Computed values

HSE06 hybrid DFT run on Ca4PdO6 (space group R-3c) finished: calculated direct band gap = 3.60 eV
r2SCAN meta-GGA run on Li3Ni4Cu (space group Pmna) finished: D_calc = 6.10 g/cm³, energy relative to the most stable decomposition products = 39 meV/atom, cohesive energy per atom = 3.37 eV atom⁻¹, Fermi-level density of states = 0.58 per eV per atom
r2SCAN+rVV10 run on Sr2GaSbO6 (space group R-3) finished: D_calc = 6.35 g/cm³, energy relative to the most stable decomposition products = -37 meV/atom, cohesive energy per atom = 5.23 eV atom⁻¹ [measured: Sr2GaSbO6 (tetragonal, I4/m): density 6.22 g/cm³]
r2SCAN meta-GGA run on SrPd2Ga2(1 1 3) slab (space group P4/nmm) finished: surface energy γ = 1.00 J/m^2
r2SCAN+U run on CuMg14HgO16 (space group Pmmm) finished: volume = 9.7 Å³ per atom
HSE06 hybrid DFT run on Ho2PoS2 (space group Immm) (remark: 4f levels left out) finished: calculated direct band gap = 2.60 eV
the Boltzmann equation for a metal (on r2SCAN's electron-phonon coupling, with PBEsol's spin-orbit correction) run on Sc3PbC (space group Pm-3m) finished: electron λ_mfp(300 K) = 7.8 nm, ρ_ph(300 K) = 26.37 uOhm cm, electrical resistivity of a square nanowire 8 nm wide at 300 K (r2SCAN, with any SOC correction) = 57.3 uOhm cm, electron transport relaxation time τ_tr at 300 K (Drude model, r2SCAN, incl. any SOC correction) = 21.8 fs, ρ_max/ρ_min over directions (r2SCAN, SOC-corrected where applicable) = 1.00, ρ_ph(300 K) along the best-conducting direction (r2SCAN, SOC-corrected where applicable) = 26.37 uOhm cm
r2SCAN meta-GGA run on Ti4CrTe2 (space group I4/mcm) finished: D_calc = 6.24 g/cm³, energy relative to the most stable decomposition products = 37 meV/atom, cohesive energy per atom = 4.29 eV atom⁻¹, Fermi-level density of states = 0.45 per eV per atom
anisotropic Eliashberg theory in r2SCAN run on Sr4Ga3Ge (space group Pmm2) finished: r2SCAN superconducting critical temperature from the anisotropic Eliashberg equations with any spin–orbit coupling (SOC) correction applied = 1.2 K
r2SCAN+U+rVV10 run on orthorhombic CuGeO3 (space group Pmma) finished: Γ_4ph/Γ_total of heat-carrying phonons at 300 K (r2SCAN+U, BTE) = 18.0 %, thermal-conductivity-weighted median phonon mean free path Λ_50 at 300 K (Boltzmann transport, r2SCAN with Hubbard U) = 16.7 nm
r2SCAN meta-GGA run on CdBeS2 (space group Pna2_1) finished: BTE-calculated LTC along the a axis at 300 K using r2SCAN = 6.98 W/(m K), b-axis lattice thermal conductivity at 300 K from the Boltzmann transport equation with r2SCAN = 8.35 W/(m K), lattice contribution to the c-axis thermal conductivity at 300 K from Boltzmann transport theory at the r2SCAN level = 7.67 W/(m K), Λ_50 at 300 K (phonon BTE, r2SCAN) = 244.2 nm, isotopically pure average lattice thermal conductivity at 300 K (r2SCAN, BTE) = 7.87 W/(m K), four-phonon (4ph) share of scattering among the phonons responsible for heat transport at 300 K from the Peierls–Boltzmann equation in r2SCAN = 8.3 %
r2SCAN meta-GGA run on Y3GaO6 (space group Cmc21), (110) surface finished: valence band maximum below the vacuum level = 5.60 eV